We ran r2SCAN meta-GGA on the La$_{2}$MgPtO$_{6}$(1 1 1) surface (space group P2$_{1}$/c) (outermost layer O, subsurface 3 O) and found that its surface energy is 1.59 J/m².
When the ScMn$_{2}$(0 1 0) surface (space group Cmcm) (outermost layer Mn, subsurface 2 Sc) is calculated with r2SCAN meta-GGA, the surface energy is 1.68 J/m².